Simulation summary

| compound | symmetry | system | method | remark | result |
|---|---|---|---|---|---|
| amorphous SiO2 with 4.1 OH per nm² | - | thiophene adsorbed, 1.45 nm² cell, gas at 10 Pa | transition-state theory on r2SCAN+rVV10 | not checked against measurements; one patch of a glass that a learned potential made; the reference surface relaxed to a lower form; the slab has a lower form | log10 of the equilibrium fractional coverage by the intact molecule, ignoring reactions (250 °C) -5.9 |
| TiN | Fm-3m | free-standing 2.33 nm thick (100) film, 11 atomic layers, 300 K, current along [011] | PBEsol on rescaled r2SCAN geometries | not checked against measurements | ballistic conductance per width 36.6 G₀/nm; ballistic conductance per cross-sectional area 1.22 ×10¹⁵ S/m²; ratio to the bulk's ballistic conductance per area 0.966; ratio to the bulk's conductivity (at the same constant relaxation time) 0.925 |
| clean ruthenium (0001) surface | - | tetrakis(dimethylamido)hafnium adsorbed on a full inhibitor layer of butylphosphonic acid (bound by BuPO3H2 → PC4H10O3* + ½ H2; 5.7 per nm²), 1.57 nm² supercell | rev-vdW-DF2//r2SCAN+rVV10 | not checked against measurements; the reference layer relaxed to a lower form | molecular adsorption energy (negative if bound) -0.56 eV |
| gas-phase reaction Si(OCH3)3(CH2CH2CH3) + SiF(OSiH3)3 → SiF(OCH3)2(CH2CH2CH3) + Si(OCH3)(OSiH3)3 | - | second reactant: a molecular model of a fluoride; surface modeled: silica | transition-state theory with Eckart tunneling on r2SCAN-D4//ωB97X-D3(BJ) | not checked against measurements; part of the path wasn't followed, so the barrier may be higher | log10 of the rate constant in cm³ molecule⁻¹ s⁻¹ (100 °C, high-pressure limit) -26.9; log10 of the rate constant in cm³ molecule⁻¹ s⁻¹ (200 °C, high-pressure limit) -25.0; log10 of the rate constant in cm³ molecule⁻¹ s⁻¹ (300 °C, high-pressure limit) -23.7; log10 of the rate constant in cm³ molecule⁻¹ s⁻¹ (400 °C, high-pressure limit) -22.7 |
| gas-phase dissociation TiCpMe → TiMe + Cp | - | - | CCSD(T)//ωB97X-D3(BJ) | not checked against measurements | bond dissociation energy at 0 K 4.65 eV |
| clean adatom-covered Si(111)-(2×2) surface | - | reaction P2(g) → P2* (adsorption of a growth species), 1.54 nm² surface cell | r2SCAN+rVV10 | not checked against measurements; a bond of the slab itself opens; includes a rearrangement of the surface | adsorption energy (negative if bound) -3.14 eV |
| polar orthorhombic (Pca21) Hf0.5Zr0.5O2 with Ge on 6.25% of the cation sites | - | (111) film at 0% biaxial strain, one quasi-random Hf15Zr15Ge2O64 cell | LDA | not checked against measurements | lattice constant a 5.221 Å; lattice constant b 4.968 Å; lattice constant c 4.996 Å |
| amorphous InGaZnO4 quenched at 3 K/ps | - | Zn atom (bonded to 4 O at 1.90 to 1.97 Å), pristine structure from quench run 2 | HSE06 on r2SCAN geometries | such values missed their lab check; a learned potential made the glass | quadrupole coupling C_Q of ⁶⁷Zn -14.4 MHz |
| InGaZnO4 (R3m) with Ti on 6.25% of the Ga sites (7.7×10²⁰ cm⁻³) | - | crystal with Ga and Zn in separate layers, periodic array of neutral dopants, at the undoped r2SCAN lattice, no spin-orbit coupling | TASK on r2SCAN geometries | the same calculation in HSE06 missed its lab check; dopant states pin the Fermi level, so the carrier count is an estimate | rise of the absorption edge (undoped host with as many electrons in rigid bands) 0.862 eV; optical effective mass (undoped host with as many electrons in rigid bands) 0.391 m_e; unscreened plasma energy (undoped host with as many electrons in rigid bands) 1.54 eV |
| unsupported 6-cation-layer (001) slab cleaved from ferroelectric o-ZrO2 (Pca21) | - | polar axis ∥ c, 1×2 cell (53 Å²), F⁻ added on the (+) face and O→F substitution on the (−) face, 3 each per cell | PBEsol on r2SCAN+rVV10 geometries | not checked against measurements; includes the effect of the field from its faces' net charge; rough, as the bare film leaves this phase | energy change from the bare film (per pair of charges put on the faces, taking up HF and giving off H2O, negative if favorable) -2.513 eV |
| single Zr atom on freestanding 1H-MoS2 monolayer with one S vacancy in the top S layer | - | - | rev-vdW-DF2 on r2SCAN+rVV10 geometries | not checked against measurements | barrier to pass through the sheet from where it lands (from above) 5.21 eV; barrier to pass through the sheet from where it lands (from below) 1.87 eV |
| loss of one H atom from adsorbed RhHF5 to the Rh(111) surface, leaving RhF5* and H* | - | - | harmonic transition-state theory on rev-vdW-DF2 | this method missed its lab check on barriers | log10 of the forward rate constant in s⁻¹ (200 °C) 12.7; log10 of the forward rate constant in s⁻¹ (300 °C) 12.8; log10 of the forward rate constant in s⁻¹ (400 °C) 12.8; log10 of the backward rate constant in s⁻¹ (300 °C, per site at unit coverages) 4.7 |
| clean copper (111) surface | - | reaction AcOH → C2H3O2* + H* (by C-H scission; AcOH = acetic acid), supercell area 0.88 nm², p_gas = 10 Pa | transition-state theory on rev-vdW-DF2//r2SCAN+rVV10 | this method missed its lab check on sticking probabilities; assumes that the H is carried off; with estimated vibrations | log10 of the net rate per site in s⁻¹, ignoring competing reactions (150 °C) -8.2; log10 of the net rate per site in s⁻¹, ignoring competing reactions (250 °C) -6.5; log10 of the net rate per site in s⁻¹, ignoring competing reactions (350 °C) -5.2; log10 of the net rate per site in s⁻¹, ignoring competing reactions (450 °C) -4.3 |
| tetragonal (P42/nmc) Hf0.75Zr0.25O2 with Sr on 6.25% of the cation sites and compensating vacancies on 3.12% of the O sites | - | stress-free, one quasi-random Hf23Zr7Sr2O62 cell | HSE06 | not checked against measurements; the tetragonal cell is distorted, and is tetragonal only on average | shortest edge of the pseudocubic cell 5.116 Å; middle edge of the pseudocubic cell 5.122 Å; longest edge of the pseudocubic cell 5.168 Å |
| H–Ge(100)(2×1) with one Ge–H bond per dimer atom | - | band of the rock of CH3 bonded to C (the 2nd highest in wavenumber of 4 such; 3 modes per cell) at the reacting site after the step Ge-H* + Hf(NEtMe)4 → Ge-Hf(NEtMe)3* + HNEtMe, cell area 1.3 nm² | PBEsol | the product may have lower forms | harmonic wavenumber (intensity-weighted mean) 878 cm-1 |
| amorphous oxide with a metal composition of In:Ga:Zn = 1:3:2 | - | Ga atom (bonded to 4 O; 3.63 Å from the defect) at an O vacancy holding two H (charge 0; as two H on metals; the missing O was bonded to 1 Ga and 3 Zn; nearest metals Ga at 1.8 Å, Zn at 2.0 Å, Zn at 2.2 Å, Zn at 2.2 Å and Ga at 3.0 Å) | r2SCAN | such values missed their lab check; a learned potential made the glass | quadrupole coupling C_Q of ⁷¹Ga -18.8 MHz; field-gradient asymmetry η 0.86 |